Simulation summary

## freestanding Hf0.5Zr0.5O2 membrane with (101) faces and 8 cation layers, derived from the polar oIII polymorph (Pca2_1), polar axis c, Hf and Zr in alternate planes, with 2 H2O taken up on each face and 1 × (H⁺ taken off on the positive face and H⁺ added on the negative face) per 37 Å² cell
r2SCAN+rVV10 results
remark: not checked against measurements
average net cation charge from Bader analysis in cation layer 7, counted from the face with positive bound charge: 2.68 e
average net cation charge from Bader analysis in cation layer 8, counted from the face with positive bound charge: 2.66 e

## freestanding HfO2 membrane with (011) faces and 12 cation layers, derived from the polar oIII polymorph (Pca2_1), polar axis c, 1×2 cell, with 1 × (O²⁻ added on the positive face and O²⁻ taken off on the negative face) per 74 Å² cell
r2SCAN+rVV10 results
remark: not checked against measurements
average net cation charge from Bader analysis in cation layer 7, counted from the face with positive bound charge: 2.66 e
average net cation charge from Bader analysis in cation layer 8, counted from the face with positive bound charge: 2.66 e
average net cation charge from Bader analysis in cation layer 9, counted from the face with positive bound charge: 2.66 e
average net cation charge from Bader analysis in cation layer 10, counted from the face with positive bound charge: 2.65 e
average net cation charge from Bader analysis in cation layer 11, counted from the face with positive bound charge: 2.65 e
average net cation charge from Bader analysis in cation layer 12, counted from the face with positive bound charge: 2.59 e